compound  symmetry  system  theory  remark  result
amorphous SiOCN containing 11 atomic percent hydrogen (modeled as Si$_{40}$O$_{40}$N$_{18}$C$_{10}$H$_{14}$)  -  one N2 molecule, energetically preferred site in one glass model, centered 3.18 Å from the nearest atom of the unperturbed network, closest approach N–H at 2.84 Å  r²SCAN on r²SCAN+rVV10 geometries  not checked against measurements; the glass is a bond-switching model; for the intact gas, which may also react with the glass  dissolution energy (referenced to the free gas, negative if favorable) -0.11 eV
nickel monoaluminide (NiAl)  Pm$\bar{3}$m  Rh$_\text{Al}$  r2SCAN meta-GGA  not checked against measurements  solution energy of Rh relative to bulk Rh and bulk Al 1.28 eV
an extra Cu atom in amorphous Y2Si2O7  -  charge +2, Fermi level at mid-gap, mean over cells' lowest sites  DD-PBE0 on r²SCAN geometries  not checked against measurements; a learned potential made the glass; the glass settled further in some cells  dissolution energy with respect to a free Cu atom -1.99 eV
interstitial Mg in organosilicate glass (SiCOH) with CH$_{2}$ making up a quarter of the inter-silicon bridges  -  q = +1, midgap Fermi level, mean over the most stable site in each supercell  HSE06 on r²SCAN geometries  not checked against measurements; the glass is a bond-switching model  dissolution energy with respect to a free Mg atom -0.35 eV
single interstitial Al atom in a-MgSiO$_{3}$  -  q = +3, midgap Fermi level, mean over the most stable site in each supercell  r2SCAN meta-GGA  not checked against measurements; a learned potential made the glass  solution energy with bulk aluminum as the reference state -2.38 eV; dissolution energy with respect to a free Al atom -5.97 eV
tantalum (Ta)  Im$\bar{3}$m  vacancy-trapped chlorine, Cl neighboring 5 Ta, incl. vacancy formation, μ_Cl from HCl with H$_{2}$ as product  PBEsol on rescaled r²SCAN geometries  not checked against measurements  dissolution energy neglecting zero-point vibrations 2.39 eV; E$_{sol}$ incl. r2SCAN ZPE 2.38 eV
titanium disilicide (TiSi$_{2}$)  Fddd  Mg$_\text{i}$  optB86b-vdW on r²SCAN geometries  not checked against measurements; a lower, disordered structure isn't counted; it pushes an atom of Si off its site  impurity formation energy of Mg with μ_Mg = E$_{bulk}$(Mg) 3.72 eV
an extra Co atom in organosilicate glass (SiCOH) with one methyl group to each Si  -  charge +1, Fermi level at mid-gap, mean over cells' lowest sites  HSE06 on r²SCAN geometries  not checked against measurements; the glass is a bond-switching model  dissolution energy with respect to a free Co atom -1.36 eV
extra indium atom in organosilicate glass (SiCOH) with one methyl group per three Si  -  q = +1, midgap Fermi level, mean over the most stable site in each supercell  PBEsol on r²SCAN geometries  not checked against measurements; the glass is a bond-switching model  solution energy with bulk indium as the reference state 0.98 eV; dissolution energy with respect to a free In atom -1.74 eV
an extra Ru atom in amorphous Al3O3N  -  charge -1, Fermi level at mid-gap, mean over cells' lowest sites  PBEsol on r²SCAN geometries  not checked against measurements; a learned potential made the glass  solution energy with bulk ruthenium as the reference state 5.56 eV; dissolution energy with respect to a free Ru atom -2.20 eV
amorphous Si4O5N2  -  one CH4 molecule, at one cell's lowest site, centred 3.24 Å from the nearest atom of the undisturbed glass, closest contact H to O 2.46 Å  r²SCAN+rVV10  not checked against measurements; a learned potential made the glass  dissolution energy (referenced to the free gas, negative if favorable) -0.32 eV; ZPE correction to E$_{sol}$ 0.05 eV
organosilica glass (SiCOH) with Si:CH3 = 3:2 (model composition Si$_{27}$C$_{18}$O$_{45}$H$_{54}$)  -  one Cl2 molecule, energetically preferred site in one glass model, centered 2.41 Å from the nearest atom of the unperturbed network, closest approach Cl–H at 2.86 Å  r²SCAN on r²SCAN+rVV10 geometries  not checked against measurements; the glass is a bond-switching model; for the intact gas, which may also react with the glass  dissolution energy (referenced to the free gas, negative if favorable) -0.06 eV
HfN  Fm-3m  interstitial Co  optB86b-vdW on r²SCAN geometries  not checked against measurements; it pushes an atom of N off its site  impurity formation energy of Co with μ_Co = E$_{bulk}$(Co) 6.44 eV
scandium interstitial in hydrogenated SiCN glass, 39 at.% hydrogen  -  q = +1, midgap Fermi level, mean over the most stable site in each supercell  HSE06 on r²SCAN geometries  not checked against measurements; the glass is a bond-switching model  dissolution energy with respect to a free Sc atom -4.44 eV
single interstitial Ca atom in a-SiO$_{2}$  -  q = +2, midgap Fermi level, mean over the most stable site in each supercell  DD-PBE0 on r²SCAN geometries  not checked against measurements; a learned potential made the glass  dissolution energy with respect to a free Ca atom -4.86 eV
zirconium nitride (ZrN)  Fm$\bar{3}$m  Mo$_\text{i}$  r2SCAN meta-GGA  not checked against measurements  impurity formation energy of Mo with μ_Mo = E$_{bulk}$(Mo) 9.73 eV
borophosphosilicate glass with three B and two P to 14 Si (modelled as Si28B6P4O75)  -  one CH4 molecule, at one cell's lowest site, centred 2.97 Å from the nearest atom of the undisturbed glass, closest contact H to O 2.52 Å  r²SCAN on r²SCAN+rVV10 geometries  not checked against measurements; the glass is a bond-switching model  dissolution energy (referenced to the free gas, negative if favorable) 0.00 eV
hydrogenated amorphous silicon carbide (SiC:H) with 42% H (modelled as Si40C44H60)  -  one H2O molecule, at one cell's lowest site, centred 2.12 Å from the nearest atom of the undisturbed glass, closest contact H to H 1.82 Å  rev-vdW-DF2 on r²SCAN+rVV10 geometries  not checked against measurements; the glass is a bond-switching model  dissolution energy (referenced to the free gas, negative if favorable) -0.16 eV
calcium interstitial in hydrogenated SiCN glass, 39 at.% hydrogen  -  net charge 0, mean of per-cell minimum-energy sites  r²SCAN+rVV10 on r²SCAN geometries  not checked against measurements; the glass is a bond-switching model  solution energy with bulk calcium as the reference state -0.87 eV; dissolution energy with respect to a free Ca atom -3.11 eV
TiB2  P6/mmm  Ru on B's site  PBEsol on r²SCAN geometries  not checked against measurements; may not be converged with the cell's size  solution energy of Ru relative to bulk Ru and bulk B 7.57 eV
molybdenum disilicide (MoSi$_{2}$)  I4/mmm  Ge$_\text{Si}$, Δμ$_{i}$ ≤ 0 and vacancy E$_{f}$ ≥ 0 as the only bounds on the rich limits, no limits from other compounds  r2SCAN meta-GGA  not checked against measurements; may not be converged with the cell's size  dissolution energy of Ge from bulk Ge (Mo-rich) 0.00 eV; dissolution energy of Ge from bulk Ge (Si-rich) 0.71 eV
an extra Al atom in amorphous SiO2 of ordinary density, built by bond switching  -  charge +3, Fermi level at mid-gap, mean over cells' lowest sites  PBEsol on r²SCAN geometries  not checked against measurements; the glass is a bond-switching model  solution energy with bulk aluminum as the reference state 4.02 eV; dissolution energy with respect to a free Al atom 0.21 eV
single interstitial Mg atom in a-MgSiO$_{3}$  -  q = +2, midgap Fermi level, mean over the most stable site in each supercell  DD-PBE0 on r²SCAN geometries  not checked against measurements; a learned potential made the glass; the glass settled further in some cells  dissolution energy with respect to a free Mg atom -4.72 eV
interstitial Sn atom in OSG (SiCOH) with two methyl groups per three Si atoms  -  q = +1, midgap Fermi level, mean over the most stable site in each supercell  DD-PBE0 on r²SCAN geometries  not checked against measurements; the glass is a bond-switching model  dissolution energy with respect to a free Sn atom -0.88 eV